First-principles data

[r2SCAN+rVV10] H2 on the fully Si–Cl terminated Si(111) surface, coverage 0.87 per nm², intact: minimum non-bonding separation of adsorbate H from surface Cl = 3.22 Å, largest change in d(H–H) from the free to the adsorbed molecule = 0.002 Å